DFT results

WC predicts that a sheet of Ge2SSe (P2_1/m) (1 layer) has an electron band mass of 0.27 m_e.
HSE06@PBE gives GeSiC2 (P3m1) a calculated band-gap energy of 3.2 eV.
PET-OMAD-S (machine-learned potential) gives the (11-20) surface of GaAl3N4 (P3m1) (6.3 Å film) a surface energy of 2.2 J m-2.
DFT-PBEsol predicts that Sn_Ga in thorium gallium hydride (Th2GaH4) (I4/mcm) (1 in 6) has an energy of substitution of -0.4 eV.
DFT-PBE gives the Ti-Cu-Al compound TiCuAl4 (P4/nmm) a near-Fermi-level density of states (DOS, window half-width ≈ 0.4 eV) of 0.684 states/eV per atom.
DFT-PBEsol predicts that the Ag-In-Sn compound Ag6InSn (P4/mmm) (remark: doubtful) has a near-Fermi-level density of states (DOS, window half-width ≈ 0.4 eV) of 0.260 states/eV per atom.
DFT-PBEsol gives B2 MgAu(110) surface (Pm-3m) (6.9 Å film) a work function Φ of 4.1 eV.
DFT-r2SCAN gives Cu substituting for Mg (next to 2 As and 3 Br) in Mg4AsBr3Cl2 (P-62m) (6.25% Cu) (remark: doubtful: the cell's symmetry or starting geometry may have kept it from a lower structure) a maximum local spin moment of 0.269 μ_B.